{"compound": "fluorinated monoclinic HfO₂(-111) surface (18.3 F/nm²)", "system": "surface Hf atom (bonded to 3 O and 4 F, and to F of the adsorbate; 2.0 Å below the adsorbate-free surface's top heavy atom) beside reacted SF4 (split into F3S (with no bond to the surface) and F (on Hf)), coverage = 0.76/nm2", "method": "r²SCAN ΔSCF on r²SCAN+rVV10 geometries", "remark": "its lab check passed, but had no case like this; the surface is metastable, as it has a lower form; other products may be lower; less sure for a transition metal in a compound", "core-level Hf 4f7/2 binding-energy shift (relative to the substrate's own line) [eV]": 1.05, "initial-state part of the Hf 4f7/2 shift (relative to the substrate's own line) [eV]": 0.75, "final-state (screening) part of the Hf 4f7/2 shift (relative to the substrate's own line) [eV]": 0.30}
{"compound": "α-cristobalite SiO2(101) with 4.9 single silanols per nm²", "system": "C atom (in C10H18HfNO; bonded to 3 H and C; one of 2 alike) of the adsorbed product of the step O-Hf(C5H5)(NMe2)2* + iPrOH → O-Hf(C5H5)(NMe2)(OiPr)* + HNMe2 (earlier: HfCp(NMe2)3 binds at O-H and loses NMe2 as HNMe2), coverage 0.61 per nm²", "method": "r²SCAN ΔSCF on r²SCAN+rVV10 geometries", "remark": "not checked against measurements; the product may have lower forms", "core-level C 1s binding-energy shift (relative to C bonded to 3 H and C in gaseous iPrOH, a mean over 2 such atoms) [eV]": -0.61, "initial-state part of the C 1s shift (relative to C bonded to 3 H and C in gaseous iPrOH, a mean over 2 such atoms) [eV]": 0.40, "final-state (screening) part of the C 1s shift (relative to C bonded to 3 H and C in gaseous iPrOH, a mean over 2 such atoms) [eV]": -1.01}